* Co$_{4}$AlIn$_{2}$Ge (space group Pmmm): optB86b-vdW D(E) averaged from about 0.4 eV below to about 0.4 eV above E$_{F}$ 0.646 states/eV per atom, spin polarization near the Fermi level 6.44 %, largest on-site spin moment 0.586 μB
* Mg$_{2}$Pd$_{2}$Al (space group C2/m): GGA-PBEsol D(E) averaged from about 0.4 eV below to about 0.4 eV above E$_{F}$ 0.356 states/eV per atom